Simulation summary

Crystal, Space group, Theory, Result
cubic NiMn₂S₄, "Fd3̄m, #227", DFT (r2SCAN), elastic tensor component C11 120 GPa; elastic tensor component C12 55.7 GPa; elastic tensor component C44 46.1 GPa
monoclinic SrAgZnF₆, "C2/c, #15", DFT (r2SCAN), elastic tensor component C44 32.3 GPa; elastic tensor component C55 31.4 GPa; elastic tensor component C66 13.3 GPa; elastic tensor component C15 7.8 GPa; elastic tensor component C25 -9.4 GPa; elastic tensor component C35 2.6 GPa
rhombohedral Fe₃S₈, "R3̄, #148", DFT (r2SCAN), elastic tensor component C15 -2.6 GPa
Y3InN, P63/mmc, DFT (r2SCAN), elastic tensor component C11 157 GPa; elastic tensor component C12 34.6 GPa; elastic tensor component C13 25.9 GPa; elastic tensor component C33 158 GPa; elastic tensor component C44 30.6 GPa
monoclinic SrBiMn₂O₆, "Cm, #8", r2SCAN+U, elastic tensor component C46 0.6 GPa
triclinic CaAgP₃O₉, "P1̄, #2", DFT (r2SCAN), elastic tensor component C11 176 GPa; elastic tensor component C12 43.0 GPa; elastic tensor component C13 44.8 GPa; elastic tensor component C22 103 GPa; elastic tensor component C23 45.9 GPa; elastic tensor component C33 88.2 GPa
BiMnO3, C2/c, r2SCAN+U, elastic tensor component C46 1.3 GPa
trigonal CsNaFe₂I₈, "P3̄, #147", r2SCAN+U+rVV10, elastic tensor component C15 0.3 GPa